Computed values

Task: estimate the r2SCAN+U result for NaCrU2O8 (Cmmm).
Answer: electron effective mass 8.10 m0

Task: estimate the r2SCAN+rVV10 result for rubidium praseodymium zirconium sulfide (Rb3Pr3ZrS8) (R-3m, #166).
Answer: electron effective mass 0.67 m0